Calculated properties

lanthanum lutetium niobium oxide LaLuNb₂O₈ (space group I4̄) | DFT (PBEsol) (remark: doubtful: the cell is unstable against strain in DFT) | elastic constant C11 224.6 GPa | elastic constant C12 129.5 GPa | elastic constant C13 74.95 GPa | elastic constant C33 185.7 GPa | elastic constant C44 31.28 GPa
Al₇NAs₆ (space group R3m) | PET-OMat-S (machine-learned potential) | elastic constant C11 -628.5 GPa | elastic constant C12 802.0 GPa | elastic constant C13 37.07 GPa | elastic constant C33 157.7 GPa | elastic constant C44 -43.53 GPa
Mn₂Pb intermetallic (space group P6₃/mmc) | r2SCAN meta-GGA (remark: doubtful) | elastic constant C11 56.55 GPa | elastic constant C12 77.61 GPa | elastic constant C13 8.57 GPa | elastic constant C33 132.6 GPa | elastic constant C44 17.33 GPa | highest zone-centre vibration of the computed cell 175.1 cm⁻¹
Ti2CN4 (space group P-3m1) | MACE-MPA-0 (machine-learned potential) | elastic constant C11 115.3 GPa | elastic constant C12 216.7 GPa | elastic constant C13 136.4 GPa | elastic constant C33 284.2 GPa | elastic constant C44 4.98 GPa
titanium vanadium silicide TiVSi (space group P4/nmm) | HSE06 hybrid DFT (remark: doubtful: the cell is unstable against strain in DFT) | elastic constant C11 203.7 GPa | elastic constant C12 216.1 GPa | elastic constant C13 90.27 GPa | elastic constant C33 391.3 GPa | elastic constant C44 111.8 GPa
TiIrCu₂ intermetallic (space group P4/nmm) | MACE-MPA-0 (machine-learned potential) (remark: doubtful: the cell is unstable against strain in DFT) | elastic constant C11 167.9 GPa | elastic constant C12 190.2 GPa | elastic constant C13 118.7 GPa | elastic constant C33 273.6 GPa | elastic constant C44 77.70 GPa
NaLiBe2Bi2 (space group P-3m1) | AM05 (remark: doubtful: the cell is unstable against strain in DFT) | elastic constant C11 98.36 GPa | elastic constant C12 22.53 GPa | elastic constant C13 10.54 GPa | elastic constant C33 41.01 GPa | elastic constant C44 -4.00 GPa
Cd₆BeSeTe₆ (space group R3m) | PET-OMat-S+D3(BJ) (machine-learned potential) (remark: doubtful: the cell is unstable against strain in DFT) | elastic constant C11 12.00 GPa | elastic constant C12 77.72 GPa | elastic constant C13 31.10 GPa | elastic constant C33 77.91 GPa | elastic constant C44 10.41 GPa